Computed values

RPBE run on Al6AsP5 (P31m) (remark: doubtful: it includes the strain energy of another functional's geometry) finished: energy of mixing from AlP and AlAs in the P63mc structure = 2.726 meV/atom